La4Ir2In5 [P2/m] by r²SCAN => real part of the dielectric function at 633 nm -5.0, imaginary relative permittivity (2nk) at 633 nm 17
tetragonal Al₂Cu [I4/mmm, No. 139] by r²SCAN => real part of the dielectric function at 633 nm -23, imaginary relative permittivity (2nk) at 633 nm 13